Computed values

Formula & Space group & System & Functional & Result \\
\hline
Ta$_{4}$N$_{5}$ & I4/m, no. 87 & Cr$_{i}$ migration & r2SCAN & net atomic charge of Cr from Bader analysis, lowest-energy state 1.49 e; m_Cr, lowest-energy state 2.23 μB; ΔV$_{rel}$ (ground state) 3.9 Å^3; nearest chromium-nitrogen separation in the lowest-energy state 2.10 Å \\
W (wolfram) & Pm$\bar{3}$n, no. 223 & Cr$_{i}$ migration & r2SCAN & q$_{Bader}$(Cr) at the transition state -0.10 e; magnetic moment of Cr at the transition state 0 μB; relaxation volume ΔV$_{rel}$ at the transition state 16.4 Å^3; d$_{min}$(Cr-W) at the TS 2.08 Å \\
Nb$_{4}$N$_{3}$ & I4/mmm, no. 139 & Cr$_{i}$ migration & r2SCAN & net atomic charge of Cr from Bader analysis, lowest-energy state 0.16 e; m_Cr, lowest-energy state 0 μB; ΔV$_{rel}$ (ground state) 12.4 Å^3; nearest chromium-nitrogen separation in the lowest-energy state 2.17 Å; nearest chromium-niobium separation in the lowest-energy state 2.23 Å \\
IrO$_{2}$ (iridium dioxide) & P4$_{2}$/mnm, no. 136 & Cr$_{i}$ migration & r2SCAN & q$_{Bader}$(Cr) at the transition state 1.67 e; magnetic moment of Cr at the transition state 2.27 μB; relaxation volume ΔV$_{rel}$ at the transition state 11.4 Å^3; d$_{min}$(Cr-O) at the TS 1.90 Å; d$_{min}$(Cr-Ir) at the TS 2.42 Å \\